Calculated properties

Crystal & System & Method & Remark & Result \\
\hline
gaseous HfFCl & name: chlorofluorohafnium & ωB97M-V//ωB97X-D3(BJ) & - & E(triplet) − E(singlet) 0.60 eV \\
gas-phase dissociative electron attachment e⁻ + Ti(NEtMe)2 → Ti(NEtMe)⁻ + NEtMe & - & r2SCAN-D4//ωB97X-D3(BJ) & not checked against measurements & thermochemical reaction threshold ΔE(0 K) 3.03 eV \\
the reaction Al(CH3CH(CH2)CH3)F2* → Al(CH3CH(CH2)CH3)F* + F* on Al-terminated γ-TiAl(110) & - & r2SCAN+rVV10//rev-vdW-DF2 & this method puts whole depositions too far uphill; the slab's lower magnetic state isn't used & reaction energy relative to isolated adsorbed species, without coadsorbate interactions 0.51 eV \\
substitutional Mn on the Sc site at the Σ5 (310)[001] symmetric tilt grain boundary in L1₂-ordered Al$_3$Sc & one solute atom per 1.06 nm² & GGA-PBEsol & not checked against measurements & Rice-Wang change in work of separation per solute atom, solute left in its as-cleaved position (negative if embrittling) 0.23 eV \\
CsCl-type RuAl(110) / about 10 Å of melt-quenched TaN / CsCl-type RuAl(110) junction & the lowest in energy of 3 small samples, listed from the bottom up, close-packed rows parallel & r2SCAN + Landauer transport & this method missed its lab check on sharp joins of pure metals; a learned potential made the glass; it has moments that may be an artifact & resistance–area product (RA) 5.95 fΩ m²; 1 − T̄ (T̄ = mean electron transmission probability) 89.0 %; Landauer conductance per unit area 0.1495 ×10¹⁵ S/m² \\
gaseous c-C4F8 & name: octafluorocyclobutane & B2GP-PLYP-D3(BJ)//ωB97X-D3(BJ) & - & vertical IP 12.05 eV; ionization energy (adiabatic) 11.33 eV; AEA 0.69 eV \\
hydrogen interstitial in low-density a-InGaZnO$_4$ with a density of 5.24 g cm⁻³ & - & HSE & a learned potential made the glass; not checked against measurements; the RPA puts such levels lower in energy & s.d. across samples of the charge transition level (CTL) for +1/-1 (each charge at its own lowest-energy site, hydride-only data for charge -1) 0.14 eV \\
Heusler Rh$_2$CuSn & - & r²SCAN & not checked against measurements & areal ballistic conductance for transport normal to the (001) plane 0.586 ×10¹⁵ S/m²; areal ballistic conductance for transport normal to the (110) plane 0.538 ×10¹⁵ S/m²; areal ballistic conductance for transport normal to the (111) plane 0.556 ×10¹⁵ S/m²; average Sharvin conductance per unit area over all plane orientations 0.557 ×10¹⁵ S/m² \\